Computed values

compound; symmetry; functional; V/N [A^3/atom]
Pb3Ti2SnO9; Cm; MACE-MPA-0 (machine-learned potential); 14